Computed values

the BaLaAlO<sub>4</sub>(011) surface (P2<sub>1</sub>2<sub>1</sub>2<sub>1</sub>, orthorhombic) (terminated by a half layer of O, with O beneath) was studied in r2SCAN, where its energy of occupied surface states above the valence band maximum equals 0.40 eV, its offset of the empty surface band minimum below the bulk CBM equals 1.52 eV and its isotropic surface stress f (tensile positive) equals 0.8 N/m.
Co replacing Nd in NdKS2 (R-3m, No. 166) was studied in r²SCAN+rVV10 with HSE06 band edges, where its PL band width W(300 K) for electron capture by the 0 state equals 0.45 eV.
The Cr<sub>Ge</sub> defect in BaAg<sub>2</sub>GeSe<sub>4</sub> (I222, orthorhombic) (in the growth that favours it most) was studied in r²SCAN+rVV10 with HSE06 band edges, where its formation energy with the Fermi level at midgap equals 0.53 eV.
Ca on Sr's site in Sr3CaHf4O12 (Pm) (site 1a at 0.48 0 0.51, in the growth that favours it most) was studied in r²SCAN with HSE06 band edges (remark: further charges may be stable), where its formation energy with the Fermi level at midgap equals 0.15 eV.